Calculated properties

formula	case	method	remark	result
bare Cu(111) surface	reaction [C11H19O2]* + Ru(tmm)(CO)3 → [C11H19O2]Ru(tmm)(CO)2* + CO (Ru(tmm)(CO)3 = tricarbonyl(trimethylenemethane)ruthenium) at a full inhibitor layer of 2,2,6,6-tetramethyl-3,5-heptanedione (enol) (bound by Hthd → C11H19O2* + ½ H2; 1.3 per nm²), 1.48 nm² supercell	r²SCAN+rVV10	not checked against measurements; from a constrained structure, not a true saddle	apparent activation energy relative to the separated reactants 1.36 eV; E_a from the adsorbed state 2.05 eV
4H-SiC	F_C defect, 4H host, defect of charge +3 at the C site having 4 Si atoms between 1.88 and 1.90 Å away	DFT (r2SCAN)	such values missed their lab check	average change in carbon 1s binding energy from its perfect-crystal value for 3 atoms 2.9 Å from the defect center (initial-state approximation) 1.29 eV; average change in carbon 1s binding energy from its perfect-crystal value for 5 atoms 3.1 Å from the defect center (initial-state approximation) 1.44 eV; average change in carbon 1s binding energy from its perfect-crystal value for 4 atoms 3.2 Å from the defect center (initial-state approximation) 1.48 eV
β-Si3N4	Ta_Si defect, charge +1, atom: N with 2 Si at 1.75 Å and 1 Ta at 1.92 Å, 1.9 Å from the defect	HSE06 ΔSCF on r²SCAN geometries	such values missed their lab check	N 1s core-level shift relative to the same site in the perfect crystal 0.72 eV; N 1s core-level binding energy shift relative to the average over N sites in the perfect crystal 0.82 eV
gas-phase dissociation Ru(EtCp)Et(CO)2 → Ru(EtCp)(CO)2 + C2H5	-	r²SCAN-D4//ωB97X-D3(BJ)	not checked against measurements	bond dissociation energy D_0 2.01 eV